Calculated properties

1. amorphous InGaZnO4 of low density (5.53 g/cm³), O atom (neighbours Ga at 1.91 Å (which has 4 O), Zn at 1.91 Å (4 O), In at 2.05 Å (3 O); 2.42 Å from the defect) at an O vacancy holding one H (charge 0; as H on metal; the missing O was bonded to 3 In and 1 Ga; nearest metals Ga at 1.9 Å, In at 2.3 Å, In at 2.5 Å, In at 2.8 Å and In at 2.9 Å): LAK on r2SCAN geometries (remark: not checked against measurements; a learned potential made the glass; this form is never the stable one in HSE06) Fermi contact coupling A_iso of ¹⁷O -34.1 MHz, smallest-magnitude principal value of the ¹⁷O hyperfine tensor -20.9 MHz, ¹⁷O hyperfine tensor eigenvalue of second-largest magnitude -21.4 MHz, principal ¹⁷O hyperfine coupling constant of largest magnitude -60.1 MHz
2. amorphous In-Zn mixed oxide with a molar In-to-Zn ratio of 1:1, O atom (neighbours In at 2.12 Å (which has 5 O), In at 2.24 Å (6 O), In at 2.26 Å (5 O), In at 2.30 Å (6 O); 6.18 Å from the defect) at an O vacancy holding one H (charge 0; as H on metal; the missing O was bonded to 2 In and 2 Zn; nearest metals In at 2.0 Å, Zn at 2.1 Å, In at 2.2 Å, Zn at 2.3 Å and Zn at 3.0 Å): DFT (r2SCAN) (remark: not checked against measurements; a learned potential made the glass; it may ionize in a larger cell; this form is never the stable one in HSE06) Fermi contact coupling A_iso of ¹⁷O -54.0 MHz, smallest-magnitude principal value of the ¹⁷O hyperfine tensor -42.3 MHz, ¹⁷O hyperfine tensor eigenvalue of second-largest magnitude -42.7 MHz, principal ¹⁷O hyperfine coupling constant of largest magnitude -77.1 MHz
3. amorphous In-Ga-Zn oxide (In:Ga:Zn = 2:1:1), O atom (neighbours Zn at 1.85 Å (which has 3 O), In at 2.07 Å (4 O), In at 2.17 Å (6 O); 3.17 Å from the defect) at an O vacancy (charge +1; the missing O was bonded to 1 In, 1 Ga and 1 Zn; nearest metals Ga at 1.6 Å, In at 2.3 Å, Zn at 2.6 Å, Ga at 3.4 Å and Zn at 3.5 Å): HSE06 on r2SCAN geometries (remark: not checked against measurements; a learned potential made the glass; this form is never the stable one in HSE06) Fermi contact coupling A_iso of ¹⁷O -36.1 MHz, smallest-magnitude principal value of the ¹⁷O hyperfine tensor -22.3 MHz, ¹⁷O hyperfine tensor eigenvalue of second-largest magnitude -23.1 MHz, principal ¹⁷O hyperfine coupling constant of largest magnitude -62.9 MHz
4. amorphous In-Ga-Zn-O (In:Ga:Zn = 1:1:2), O atom (neighbours Ga at 1.85 Å (which has 4 O), Ga at 1.86 Å (5 O), Zn at 2.05 Å (4 O); H at 2.14 Å; 2.14 Å from the defect) at interstitial H (charge 0; as H on metal; nearest metals Zn at 1.8 Å, Ga at 2.7 Å, Zn at 2.9 Å, In at 2.9 Å and In at 3.2 Å): DFT (r2SCAN) (remark: a learned potential made the glass; the structure isn't a minimum in HSE06; this form is never the stable one in HSE06) Fermi contact coupling A_iso of ¹⁷O -48.3 MHz, smallest-magnitude principal value of the ¹⁷O hyperfine tensor -34.1 MHz, ¹⁷O hyperfine tensor eigenvalue of second-largest magnitude -34.2 MHz, principal ¹⁷O hyperfine coupling constant of largest magnitude -76.7 MHz